Computed values

## AgCd2CCl (space group P4/mmm)
MACE-MPA-0 (machine-learned potential) results
Voigt–Reuss–Hill shear modulus: 22.60 GPa
aggregate Young's modulus Y (VRH): 60.97 GPa
stiffness matrix element C11: 103.9 GPa
stiffness matrix element C12: 45.70 GPa
stiffness matrix element C13: 46.91 GPa
stiffness matrix element C33: 119.1 GPa

## Ga2PSb (space group P3m1)
PBE results
V/N: 25 Å³ per atom

## TiGeO4 (space group Cmmm), +0.5% (010) biaxial strain
PBEsol results
maximum distance from O to its first-shell neighbors: 1.985 Å
out-of-plane strain normal to (010): -0.135 %

## HfZr2CN2 (space group I4mm), +2.4% (001) biaxial strain
PBE results
out-of-plane strain normal to (001): -1.061 %

## ordered Cd0.5Hg0.5S0.5Se0.5 (space group R3m), at 1 GPa
PET-MAD-S 1.6 (machine-learned potential) results
V/N: 27 Å³ per atom

## ordered AlSe0.5S0.5 (space group P3m1), at 4.5 GPa
r²SCAN+rVV10 results
V/N: 21 Å³ per atom

## RuSb4 (space group P21/c)
PET-MAD-S 1.6 (machine-learned potential) results
remark: without LO-TO splitting
maximum zone-center phonon frequency (no LO-TO splitting): 210 cm-1

## ScGa2PO7 (space group Cm), uniaxial strain ε = +1.5% along [010]
PBE results
computed band gap: 4.2 eV

## defect chalcopyrite HgGa2Se4
PBE+U results
conduction-band effective mass: 0.11 m₀

## Cu2BiSbS4 (space group P2_1/m), uniaxial strain ε = -2.4% along [010]
PBE results
hole conductivity effective mass (directional harmonic mean): 1.048 m₀
E(ε) − E(0): 3.023 meV atom⁻¹
uniaxial normal stress (compression negative): -1.768 GPa

## Pb2SbTaO6 (space group Amm2)
PBEsol results
lattice parameter a: 8.132 Å
unit-cell edge length b: 6.186 Å
cell length c: 6.111 Å
ρ_calc: 8.784 g/cm³
avg. NN distance rNN: 2.064 Å

## Mg6FeNiO8 (space group Fm-3m)
PBE results
remark: not the ground state; doubtful
formation energy: -2.2 eV/atom

## MoReS2Te2 (space group Pmn2_1)
PET-OMAD-S (machine-learned potential) results
remark: doubtful: it includes the strain energy of another functional's geometry
formation energy: -0.4 eV/atom

## MgGeN2 (space group P3m1), +1% (0001) biaxial strain
RPBE results
frequency of the lowest Γ-point optical mode (negative values denote imaginary frequencies): 158.9 cm-1

## KSbO3 (space group Pnma), (100) biaxial strain, ε∥ = +2.4%, ε⊥ = 0
PET-OMAD-S (machine-learned potential) results
remark: doubtful
E(ε) − E(0): 14.78 meV atom⁻¹
mean in-plane normal stress in the tension-positive convention: 7.271 GPa

## LiAg2 (space group P-62m), uniaxial strain ε = -3.6% along [1-100]
PBE results
V/N: 16 Å³ per atom